Calculated properties

compound & symmetry & method & remark & ΔE_mix vs. I212121 BeSnPAs and I212121 BeGePAs [meV/atom] \\
\hline
Be2SnGeP2As2 & C2 & TPSS & doubtful: it includes the strain energy of another functional's geometry & 10.88 \\